DFT results

| Formula | Space group | Case | Method | Remark | Mean electron effective mass [electron masses] | experiment |
|---|---|---|---|---|---|---|
| C<sub>5</sub>H<sub>7</sub>Br<sub>2</sub>N<sub>5</sub> | Pnma | - | r²SCAN+D3(BJ) | - | 2.44 | - |
| InAl4P4As | I-4 | - | v2-sregTM | doubtful | 0.34 | - |
| Ba<sub>2</sub>YInAg<sub>2</sub>S<sub>2</sub>Se<sub>4</sub> | C2/m | +1.5% uniaxial strain along [100] | r2SCAN | - | 0.25 | - |
| Cd<sub>2</sub>HgZnS<sub>4</sub> | Pm | -3% biaxial strain in the (001) plane | LDA | - | 0.11 | - |
| C<sub>10</sub>H<sub>12</sub>N<sub>4</sub>O<sub>5</sub>S | P1 | - | rVV10 | doubtful | 8.69 | - |
| C<sub>6</sub>H<sub>4</sub>BrNO<sub>3</sub> | P2<sub>1</sub>/c | - | r²SCAN+D3(BJ) | - | 2.32 | - |
| MgIn<sub>2</sub>O<sub>4</sub> | Cmce | - | AM05 | - | 0.18 | - |
| MgPb<sub>4</sub>SSe<sub>4</sub> | I4/m | at 3 GPa | AM05 | - | 0.20 | - |
| Ga4TeSe3 | R3m | - | rev-vdW-DF2 | - | 0.09 | - |
| hexagonal CdTe | - | +1.2% shear strain between [11-20] and [1-100] | rSCAN | - | 0.09 | unstrained CdTe (F-43m): electron mass = 0.11 m_e (298 K) |
| CdHfN<sub>2</sub> | P3m1 | - | SCAN+rVV10 | - | 0.23 | - |
| FrKLaAgCl6 | F-43m | - | PBEsol | - | 0.44 | - |
| Cu<sub>2</sub>TiF<sub>6</sub> | P-31m | - | rMS-RPBEl | - | 3.79 | - |
| CdZn<sub>6</sub>S<sub>7</sub> | R3m | - | r2SCAN | - | 0.20 | - |
| AlSiSbN4 | R3 | - | PBEsol | - | 0.39 | - |
| SnS<sub>2</sub> | - | two-dimensional (2D) nanosheet, +1.2% biaxial strain in its plane | PBEsol | - | 0.37 | - |
| InGa7Se5S3 | P3m1 | at 1.5 GPa | r²SCAN+D3(BJ) | - | 0.53 | - |
| ScBiS<sub>3</sub> | P-1 | P-1 order with 75% unlike pairs | r2SCAN | - | 1.07 | - |
| Zn<sub>6</sub>S<sub>5</sub>Te | R3 | - | PBEsol | - | 0.16 | - |
| C<sub>5</sub>H<sub>4</sub>N<sub>2</sub>O<sub>2</sub> | P2<sub>1</sub>/m | at 1 GPa | rVV10 | doubtful | 2.87 | - |
| RbTaP2O8 | C2/m | +1.5% uniaxial strain along [001] | AM05 | doubtful | 1.08 | - |
| Pb5ZnSTe5 | P3m1 | - | r²SCAN+SOC | - | 0.49 | - |
| C24H16F4I2N2 | P-1 | - | HSE06+D3(BJ) | doubtful | 5.27 | - |
| HfSn<sub>2</sub>PtS<sub>8</sub> | P2/m | - | LDA | doubtful | 0.91 | - |